Calculated properties

## SnHgCu2Se3Te (Cm), -1.5% biaxial (010) strain at constant perpendicular cell length
rVV10 results
density of states within about 0.2 eV of the Fermi level: 0.083 states/eV per atom

## CuSr2O3 (Immm), under uniaxial strain of +1% in the [001] direction
r2SCAN results
density of states within about 0.2 eV of the Fermi level: 0.117 states/eV per atom
energy relative to the unstrained cell: 0.783 meV/atom
uniaxial stress, positive in tension: 1.718 GPa

## NiPtGeSi (Pmm2), at p = 2.5 GPa
HSE06 results
density of states within about 0.2 eV of the Fermi level: 0.167 states/eV per atom
mean Fermi velocity: 8.103 10⁵ m/s

## Hg2PtCu3 (P-3m1)
mTASK results
density of states within about 0.2 eV of the Fermi level: 0.287 states/eV per atom

## WTi2C2 (R3m)
optB88-vdW results
density of states within about 0.2 eV of the Fermi level: 0.274 states/eV per atom

## Co7Rh (Fm-3m), lattice fixed to that of RhCu7
LDA results
density of states within about 0.2 eV of the Fermi level: 1.391 states/eV per atom
spin polarisation near the Fermi level: -58.69 %
largest spin moment on one atom: 1.831 μB

## TlNi2Pd (P4/mmm)
HSE03 results
density of states within about 0.2 eV of the Fermi level: 0.360 states/eV per atom
spin polarisation near the Fermi level: -20.95 %
largest spin moment on one atom: 0.920 μB

## W2CSi (Pmc21)
r2SCAN results
density of states within about 0.2 eV of the Fermi level: 0.385 states/eV per atom

## NiPdCaP2 (I-4m2), +3.6% strain along [001], no Poisson relaxation
rSCAN results
density of states within about 0.2 eV of the Fermi level: 0.466 states/eV per atom

## Cu3Au-type Ir3Ti, at p = 2 GPa
LDA results
density of states within about 0.2 eV of the Fermi level: 0.692 states/eV per atom
mean Fermi velocity: 4.865 10⁵ m/s

## SnAuBa (P6_3/mmc)
LDA results
density of states within about 0.2 eV of the Fermi level: 1.052 states/eV per atom

## Ni2Pt7 (P-31m), at p = 2.5 GPa
PBEsol results
density of states within about 0.2 eV of the Fermi level: 1.575 states/eV per atom
spin polarisation near the Fermi level: -39.35 %
largest spin moment on one atom: 0.860 μB

## Al2Ag2La (I4/mmm), lattice fixed to that of LaAg2Sn2
HSE06 results
density of states within about 0.2 eV of the Fermi level: 0.676 states/eV per atom

## WCsBr6 (R-3m), under biaxial strain of +1.5% in the (0001) plane
PBEsol results
density of states within about 0.2 eV of the Fermi level: 1.247 states/eV per atom
energy relative to the unstrained cell: 1.078 meV/atom
mean in-plane stress, positive in tension: 0.273 GPa

## RuB (Immm)
r2SCAN results
density of states within about 0.2 eV of the Fermi level: 0.293 states/eV per atom
mean Fermi velocity: 6.523 10⁵ m/s
Drude plasma energy (mean over directions): 5.894 eV
resistivity times mean free path, ρλ (mean over directions): 9.920 10⁻¹⁶ Ω m²
energy relative to the P-6m2 structure: 0.31 meV/atom

## Cu2RhMo (P4/mmm), lattice fixed to that of TiRhCu2
HSE06 results
density of states within about 0.2 eV of the Fermi level: 0.841 states/eV per atom
mean Fermi velocity: 3.754 10⁵ m/s

## Ag2BaSi2 (I4/mmm), under biaxial strain of +2% in the (110) plane
LDA results
density of states within about 0.2 eV of the Fermi level: 0.351 states/eV per atom
energy relative to the unstrained cell: 7.479 meV/atom
mean in-plane stress, positive in tension: 2.895 GPa

## CuBaGe3 (I4mm), lattice fixed to that of BaAuGe3
HSE12 results
density of states within about 0.2 eV of the Fermi level: 0.187 states/eV per atom

## Al5CoY (P4/mmm), +3% strain along [100], no Poisson relaxation
HSE06 results
density of states within about 0.2 eV of the Fermi level: 0.231 states/eV per atom
energy relative to the unstrained cell: 9.998 meV/atom
uniaxial stress, positive in tension: 6.073 GPa

## Mo3Ti (Fm-3m)
rev-vdW-DF2 results
density of states within about 0.2 eV of the Fermi level: 0.786 states/eV per atom
mean Fermi velocity: 5.708 10⁵ m/s

## ScNiCuZn (F-43m)
r2SCAN-L results
density of states within about 0.2 eV of the Fermi level: 0.585 states/eV per atom
mean Fermi velocity: 5.266 10⁵ m/s

## SnMoS3Te (P3m1), at 4 GPa
rVV10 results
remark: doubtful
density of states within about 0.2 eV of the Fermi level: 0.449 states/eV per atom

## Si2Te (Cmcm)
SCAN results
density of states within about 0.2 eV of the Fermi level: 0.078 states/eV per atom

## Ru4MoSc3 (P4/mmm)
LAK results
density of states within about 0.2 eV of the Fermi level: 0.465 states/eV per atom

## V4SiSnC2 (P-6m2)
HSE06 results
density of states within about 0.2 eV of the Fermi level: 0.450 states/eV per atom

## BaRh2Sn (R-3m)
optB88-vdW results
density of states within about 0.2 eV of the Fermi level: 0.726 states/eV per atom
mean Fermi velocity: 3.733 10⁵ m/s

## Zn2CuAg (I4/mmm)
LDA results
density of states within about 0.2 eV of the Fermi level: 0.255 states/eV per atom
mean Fermi velocity: 13.47 10⁵ m/s

## GaPdLa (P-6m2)
r2SCAN+SOC results
density of states within about 0.2 eV of the Fermi level: 0.710 states/eV per atom
mean Fermi velocity: 4.853 10⁵ m/s

## NiCo3V2 (Cmmm), at p = 5 GPa
r2SCAN results
density of states within about 0.2 eV of the Fermi level: 1.103 states/eV per atom

## GaInZn2Ag4 (Cmmm), +1.5% strain along [001], no Poisson relaxation
r2SCAN results
density of states within about 0.2 eV of the Fermi level: 0.279 states/eV per atom
energy relative to the unstrained cell: 1.275 meV/atom
uniaxial stress, positive in tension: 1.597 GPa

## MnP-type WP, under biaxial strain of +1% in the (010) plane
r2SCAN-L results
density of states within about 0.2 eV of the Fermi level: 0.459 states/eV per atom
energy relative to the unstrained cell: 3.897 meV/atom
mean in-plane stress, positive in tension: 4.377 GPa

## Zr5C (R-3m)
SG4 results
density of states within about 0.2 eV of the Fermi level: 1.038 states/eV per atom